orthorhombic TiZr2HfO8 (010) surface (Imm2), 10.1 Å film by HSE06 (remark: doubtful: a label or description may not fit the structure that was computed) -> calculated electronic band gap 3.8 eV
Sr2NiTaO6 (I4/m), Na substituting for Sr, 1 in 8 by HISS -> M_tot per cell 3 Bohr magnetons, largest single-site spin moment (m_max) 0.847 Bohr magnetons
orthorhombic UScCsSe5 (Cmcm), neutral Sc self-interstitial (Sc_i), 32-atom cell by vdW-DF-cx -> density of states N(E) averaged over approximately E_F ± 0.4 eV 0.895 states/eV per atom, spin polarization around the Fermi energy 72.42 %, M_tot per cell 10.58 Bohr magnetons, largest single-site spin moment (m_max) 2.363 Bohr magnetons
rhombohedral Al4AgNi3 (11-20) surface (R3m), 4.1 Å film by PBEsol (remark: doubtful: the cells may differ in a second way, such as a distortion that only some of them made, so their differences needn't come from the stated change) -> E_surf 1.4 J/m2